Calculated properties

With r2SCAN molecular dynamics, we obtain for one impact of a neutral 5 eV F atom on free monolayer of h-BN (incident along the normal, on a line that passes 0.71 Å from B at the top and 0.73 Å from N at the top, slab at 0 K) (remark: one trajectory, not a mean) a greatest depth of the F (below the host's highest atom, negative above it) of -1.09 Å, a closest approach of the projectile to any B atom of 1.22 Å, a closest approach of the projectile to any N atom of 1.56 Å, a greatest recoil energy of any of the slab's B atoms of 0.82 eV and a greatest recoil energy of any of the slab's N atoms of 2.90 eV.